Computed values

When the reaction O-H* + GaMe3 → O-GaMe2* + CH4 (first ligand exchange) on hydroxylated wurtzite ZnO (10-10) with terminal OH, bridging OH and H2O densities of 3.0, 3.0 and 3.0 nm⁻² respectively (1.34 nm² cell) is calculated with transition-state theory on RPBE//r²SCAN+rVV10 (remark: r2SCAN+rVV10 missed its lab check on barriers), the log10 of the rate of crossing the barrier in s⁻¹ (from the gas at 1 Torr, per free site, 100 °C) is -10.0, the log10 of the rate of crossing the barrier in s⁻¹ (from the gas at 1 Torr, per free site, 200 °C) is -7.9, the log10 of the rate of crossing the barrier in s⁻¹ (from the gas at 1 Torr, per free site, 300 °C) is -6.4 and the log10 of the rate of crossing the barrier in s⁻¹ (from the gas at 1 Torr, per free site, 400 °C) is -5.4.
When the reaction O-H* + O-AlMe(OiPr)* → (O)2Al(OiPr)* + CH4 (later ligand exchange; following O-H* + AlMe2(OiPr) → O-AlMe(OiPr)* + CH4; the grafted Al is bonded to one O and one OH of the surface) on amorphous Ta2O5 with 4.7 OH/nm² (1.27 nm² cell) is calculated with transition-state theory on r²SCAN+rVV10 (remark: this method missed its lab check on barriers; may be largely strain; one patch of a glass that a learned potential made), the log10 of the rate constant of crossing the barrier in s⁻¹ (100 °C) is 1.7, the log10 of the rate constant of crossing the barrier in s⁻¹ (200 °C) is 3.9, the log10 of the rate constant of crossing the barrier in s⁻¹ (300 °C) is 5.4 and the log10 of the rate constant of crossing the barrier in s⁻¹ (400 °C) is 6.4.
We ran r²SCAN+rVV10 on a single adsorbed titanium atom on (110)-oriented copper strained 1.5% in biaxial tension and found that its distance to the nearest Cu atom (at the easiest hop's saddle) is 2.41 Å, its height above the clean surface's outermost atom (at the easiest hop's saddle) is 1.20 Å, its Bader charge (at the easiest hop's saddle) is 1.05 e and its magnitude of its Hirshfeld spin moment (at the easiest hop's saddle) is 1.66 μB.
We ran harmonic transition-state theory on r²SCAN+rVV10//rev-vdW-DF2 on the elementary step (CH3)3CNH2* → CH3C(CH2)(CH3)NH2* + H* on F-covered Ru(0001) with 11.8 preadsorbed F atoms per nm² (1.02 nm² cell) (remark: the same calculation in rev-vdW-DF2 missed its lab check on clean surfaces' barriers; the barrier may be too high, as the path starts above the reactants' lowest state; any barrier to entering the layer is left out; may be too fast, as any rise to the separated fragments isn't counted) and found that its log10 of the reaction probability per collision from the gas (300 °C, if the layer doesn't block it) is 0.0.
When F on O's site next to Sn on Ga's site in β-Ga2O3 [C2/m] (charge 0, on the O site with 3 Ga at 1.84 to 1.94 Å and the Ga site with 6 O at 1.94 to 2.07 Å, atom: F with 2 Ga at 1.90 to 2.02 Å and 2 O at 2.45 to 2.47 Å, part of the defect) is calculated with HSE06 ΔSCF on r²SCAN geometries (remark: such values missed their lab check, which had only other elements), the core-level F 1s binding-energy shift (relative to F on O's site at charge +1) is -1.62 eV.
We ran rev-vdW-DF2 on the band of the rock of CH3 bonded to Si (mixed with the antisymmetric Si-C stretch of CH3 bonded to Si; the 3rd highest in wavenumber of 3 such; 2 modes per cell) at the reacting site before the step O-SiMe3* + SiCl4 → O-SiCl3* + SiMe3Cl (earlier: SiMe3(NMe2) binds at O-H and loses NMe2 as HNMe2) on hydroxylated (101) face of α-cristobalite SiO2 with 4.9 OH nm⁻² present as single silanols (1.6 nm² cell) (remark: not checked against measurements; less sure, as it couples to atoms that were held) and found that its infrared intensity (per cell, field normal to the surface) is 0.4 km/mol.
We ran r2SCAN meta-GGA on an O atom (bonded to 1 Ga and 3 Zn at 1.88 to 2.47 Å) in amorphous Ga-Zn-O with Ga:Zn = 2:1 (defect-free, quenched sample 3) (remark: such values missed their lab check; a learned potential made the glass) and found that its quadrupole coupling C_Q of ¹⁷O is 3.34 MHz and its field-gradient asymmetry η is 0.76.
We ran r2SCAN meta-GGA on an O atom (bonded to 2 In and 2 Ga at 1.88 to 2.27 Å) in amorphous In-Ga oxide (In:Ga = 2:1) (defect-free, quenched sample 5) (remark: such values missed their lab check; a learned potential made the glass) and found that its quadrupole coupling C_Q of ¹⁷O is 1.57 MHz and its field-gradient asymmetry η is 0.39.
We ran DFT (PBEsol) on a single adsorbed tungsten atom on (110)-oriented molybdenum strained 1.5% in biaxial tension (remark: the same calculation in r2SCAN+rVV10 missed its lab check on metal adatoms) and found that its adsorption energy from the free atom (negative if bound) is -7.378 eV.
We ran HSE06 hybrid DFT on the Zn_Ga-Mn_Ga complex in GaN (charge -1, spin 2, about Cs symmetry, nucleus: Mn with 4 N at 1.89 to 2.01 Å, part of the defect and with the most spin) and found that its net spin on the atom (in its Voronoi cell) is 3.837 electrons, its net s spin on the atom (in its PAW sphere) is 0.024 electrons, its net p spin on the atom (in its PAW sphere) is 0.053 electrons and its net d spin on the atom (in its PAW sphere) is 3.667 electrons.
We ran rev-vdW-DF2 on an individual tin atom adsorbed on Si(111) whose outermost atoms are each terminated by one hydrogen atom (remark: the same calculation in r2SCAN+rVV10 missed its lab check on metal adatoms; it has partly or wholly broken a bond of the surface) and found that its adsorption energy from the free atom (negative if bound) is -1.615 eV.
We ran r2SCAN meta-GGA on interstitial Ag in amorphous Zr2Al2O7 (charge -1, mean over cells' lowest sites) (remark: a learned potential made the glass; charge or spin leaves the guest in some cells) and found that its Bader charge of Ag is 0.18 e and its net spin moment is 0.0 μB.